Calculated properties

Within PET-OMat-S (machine-learned potential), Be1 Mg3 S2 Te2 (R3m) is found to have a lowest zone-centre optic mode frequency (negative when imaginary) of 32.14 cm^-1. Within PET-MAD-S 1.6 (machine-learned potential), zinc-blende MgSe is found to have an average lattice thermal conductivity at 300 K of 26.55 W/mK and a direction-averaged lattice contribution to the thermal conductivity at 300 K with every element isotopically pure of 29.74 W/mK. Within PET-OMat-S+D3(BJ) (machine-learned potential), RbTaSe2 (P-6m2) (remark: without LO-TO splitting) is found to have a top zone-centre optical mode of 266 cm^-1. Cd1 Pb2 Sn1 Te4 (R-3m) was studied in LDA (remark: doubtful: it includes the strain energy of another functional's geometry), where its ΔE_f equals -0.29 eV per atom. Al3 As1 B1 P3 (Pmm2) (-1.5% biaxial strain in the (001) plane) was studied in optB86b-vdW, where its strain energy per atom equals 4.107 meV per atom and its average in-plane stress (σ_xx + σ_yy)/2 (tensile > 0) equals -2.367 GPa. Within r²SCAN, Cd5 S3 Se2 Te1 Zn1 (Cm) is found to have an average volume per atom of 26.9 Å³ per atom. Within MACE-MPA-0 (machine-learned potential), Ce2 H4 Te1 (R-3m) (remark: without LO-TO splitting) is found to have a top zone-centre optical mode of 1053 cm^-1. Within r²SCAN+SOC, Ag4 As1 Cu1 Ga1 (P4/mmm) is found to have a near-Fermi-level density of states (DOS, window half-width ≈ 0.2 eV) of 0.328 states/eV per atom. Al4 Cu3 Rh1 (P4/mmm) was studied in optB86b-vdW, where its average volume per atom equals 13.2 Å³ per atom. Hf1 Ir2 Ta3 Ti6 (R3m) was studied in r²SCAN+rVV10 (remark: doubtful: it includes the strain energy of another functional's geometry), where its ΔE_f equals -0.42 eV per atom. ordered GaP0.5Sb0.5 (R3m) was studied in BEEF-vdW, where its near-Fermi-level density of states (DOS, window half-width ≈ 0.2 eV) equals 0.052 states/eV per atom. Within GGA-PBEsol, Ir1 La1 Sb1 (I4_1md) is found to have a resistivity–mean free path product in the basal plane of 23.43 10⁻¹⁶ Ω m², a ρλ along the c-axis of 41.48 10⁻¹⁶ Ω m², a polycrystalline Poisson's ratio ν (Hill average) of 0.365, a polycrystalline longitudinal sound velocity of 3.885 km/s, a transverse acoustic velocity v_T in polycrystalline form of 1.790 km/s and a θ_D from elastic constants of 206.8 K. Within rVV10, Pt2 Se6 Zr1 (P-3m1) (at 8 GPa) is found to have a near-Fermi-level density of states (DOS, window half-width ≈ 0.2 eV) of 0.180 states/eV per atom. Ba1 Mg1 O8 S2 (R-3) (+2.4% biaxial strain in the (10-10) plane, other dimensions held) was studied in r²SCAN, where its lowest zone-centre optic mode frequency (negative when imaginary) equals 79.11 cm^-1, its relative permittivity ε_r (electronic contribution, averaged over directions) equals 2.575 and its polarization-averaged long-wavelength refractive index equals 1.605. Within HSE12s+SOC, Al3 Cu1 Rh2 W2 (P4mm) is found to have a calculated E_gap of 0.00 eV. As1 Cl3 F1 Rb1 (P1) was studied in r²SCAN, where its calculated minimum direct energy gap equals 4.001 eV. Within r²SCAN, As2 Ga5 N2 P1 (Cm) is found to have an average volume per atom of 17.0 Å³ per atom. Fe1 Ni1 Zn2 (P4/mmm) was studied in HSE, where its magnetic moment equals 0.68 μ_B/atom. Ca2 Sn1 Te3 (Immm) (+2% uniaxial strain along [010]) was studied in r²SCAN, where its average volume per atom equals 33.3 Å³ per atom. C4 La1 Y1 (Cmmm) was studied in MACE-MPA-0 (machine-learned potential), where its average volume per atom equals 15.7 Å³ per atom. ordered Mg0.25Hg0.125Zn0.625Se (P3m1) (-1.5% uniaxial strain along [11-20]) was studied in GGA-PBEsol, where its average volume per atom equals 23.9 Å³ per atom. Cu2 Pd1 Zn4 (I4/mmm) (on the lattice of Ir2PdZn4) was studied in optB86b-vdW, where its near-Fermi-level density of states (DOS, window half-width ≈ 0.2 eV) equals 0.383 states/eV per atom. Cu4 Ir1 Ni1 (P4/mmm) was studied in GGA-PBEsol, where its average volume per atom equals 11.7 Å³ per atom. Ge5Si3 (R3m) (+1.2% uniaxial strain along [11-20]) was studied in GGA-PBEsol, where its average volume per atom equals 21.8 Å³ per atom.